First-principles data

Within r2SCAN+rVV10, LaMg2AsS5 (space group #194) is found to have a net magnetization of 0.00 μB/atom.
Re2RuZn2P3 (space group #107) was studied in r2SCAN+rVV10 (remark: the magnetic order is undecided), where its net magnetization equals 0.07 μB/atom.
TaCN3 (space group #148) was studied in r2SCAN+rVV10, where its net magnetization equals 0.00 μB/atom.
W2SiO6 (space group C2/m) was studied in r2SCAN+rVV10, where its net magnetization equals 0.00 μB/atom.
V5Rh3 (space group P-4m2) was studied in DFT (r2SCAN), where its net magnetization equals 0.07 μB/atom.
Within r2SCAN+rVV10, Ge3SiTe5 (space group #157) is found to have a net magnetization of 0.00 μB/atom.
Ca3Cu8O11 (space group #59) was studied in r2SCAN+U+rVV10, where its net magnetization equals 0.00 μB/atom.
SrTaCu2As3 (space group #136) was studied in DFT (r2SCAN), where its net magnetization equals 0.00 μB/atom.
Pb2ScOsO6 (space group #146) was studied in DFT (r2SCAN), where its net magnetization equals 0.00 μB/atom.
K5Sr3Nb4Mo4O24 (space group C2) was studied in DFT (r2SCAN) (remark: the magnetic order is undecided), where its net magnetization equals 0.03 μB/atom.
Within r2SCAN+rVV10, BaNb2Co2As4 (space group #74) is found to have a net magnetization of 0.00 μB/atom.
Au2MoO4 (space group #132) was studied in DFT (r2SCAN), where its net magnetization equals 0.00 μB/atom.
Cr7N (space group #139) was studied in DFT (r2SCAN), where its net magnetization equals 0.00 μB/atom.
Within DFT (r2SCAN), AcAgAlNbO6 (space group #146) is found to have a net magnetization of 0.00 μB/atom.
Within r2SCAN+rVV10, TiIr2O7 (space group #52) is found to have a net magnetization of 0.00 μB/atom.
Cu2MgGeSe4 (space group #31) was studied in r2SCAN+rVV10, where its net magnetization equals 0.00 μB/atom.
Within DFT (r2SCAN), Cu2P4S11 (space group #5) is found to have a net magnetization of 0.00 μB/atom.
Within r2SCAN+rVV10, Cr2RuS5 (space group #14) is found to have a net magnetization of 0.00 μB/atom.
Tl2Hg3Te4 (space group #15) was studied in r2SCAN+rVV10, where its net magnetization equals 0.00 μB/atom.
YPtTiTe5 (space group #2) was studied in r2SCAN+rVV10 (remark: the magnetic order is undecided), where its net magnetization equals 0.04 μB/atom.
Within DFT (r2SCAN), Ta3GaC2 (space group #194) is found to have a net magnetization of 0.00 μB/atom.
Within r2SCAN+U+rVV10, Rb7Mn2I11 (space group #146) (remark: the magnetic order is undecided) is found to have a net magnetization of 0.00 μB/atom.
Within r2SCAN+rVV10, MgAuScSiS4 (space group #1) is found to have a net magnetization of 0.00 μB/atom.
YCu (space group #141) was studied in DFT (r2SCAN) (remark: the magnetic order is undecided), where its net magnetization equals 0.04 μB/atom.
Cd3IrO6 (space group #14) was studied in DFT (r2SCAN), where its net magnetization equals 0.00 μB/atom.
Within DFT (r2SCAN), Co2TiSi (space group #194) is found to have a net magnetization of 0.00 μB/atom. In the lab, Co2TiSi (phase not stated) shows a saturation moment per atom of 0.49 μB (at 4.2 or 5 K).
Cr2GeTe3 (space group #11) was studied in r2SCAN+rVV10 (remark: the magnetic order is undecided), where its net magnetization equals 1.06 μB/atom.
EuNi3N3 (space group #25) was studied in DFT (r2SCAN) (remark: the magnetic order is undecided), where its net magnetization equals 0.65 μB/atom.
AgSbF8 (space group #2) was studied in optB86b-vdW, where its net magnetization equals 0.00 μB/atom.
RbVP2O7 (space group #14) was studied in r2SCAN+U (remark: the magnetic order is undecided), where its net magnetization equals 0.18 μB/atom.
NbPO5 (space group C2221) was studied in r2SCANh, where its net magnetization equals 0.00 μB/atom.
Within DFT (PBEsol), Ti5MoSn2 (space group #115) is found to have a net magnetization of 0.00 μB/atom.